We ran r2SCAN+rVV10 on a (111)-cut slab of r-phase (R3) HfO2 with 5 cationic layers and vacuum on both sides (indexed on a 5.1 × 5.1 × 5.1 Å cell, at +1.5% biaxial strain, bare, faces named by its polarization as cut) (remark: not checked against measurements; the film left that phase as it relaxed, and what it became depends on the search) and found that its interlayer separation Δz between cation planes 1 and 2 (plane 1 at the positive polar surface) is 2.925 Å, its interlayer separation Δz between cation planes 2 and 3 (plane 1 at the positive polar surface) is 2.939 Å, its interlayer separation Δz between cation planes 3 and 4 (plane 1 at the positive polar surface) is 2.937 Å and its interlayer separation Δz between cation planes 4 and 5 (plane 1 at the positive polar surface) is 2.924 Å.
When a free-standing (100) film of 6 cation layers cut from monoclinic (P21/c) ZrO2 (at -3% biaxial strain, bare) is calculated with r2SCAN+rVV10 (remark: not checked against measurements), the cation layer 1–2 spacing (surface layer = 1, avg. of both sides) is 2.301 Å, the cation layer 2–3 spacing (surface layer = 1, avg. of both sides) is 2.840 Å and the cation layer 3–4 spacing (surface layer = 1, avg. of both sides) is 2.331 Å.